crystal, symmetry, case, functional, distance from S to its farthest first-shell neighbor [Å], ε⊥ (normal to the (001) plane) [%]
Mo₄S₃Se₂Te₃, Pm, +2% biaxial strain in the (001) plane, PBE+D3(BJ), 2.438, -0.940